First-principles data

compound & space group & case & theory & result \\
\hline
Te & P3$_{1}$21 & strained +4.5% in shear between [0001] and [1-100] & PET-OMat-S (machine-learned potential) & strain energy 5.310 meV per atom; shearing stress (τ) 1.147 GPa \\
PdPtAgGa & I4/mmm & +2% biaxial strain parallel to (001) & MACE-MPA-0 (machine-learned potential) & strain energy 3.526 meV per atom; direction-averaged in-plane stress σ$_{ip}$ (positive for tension) 1.769 GPa \\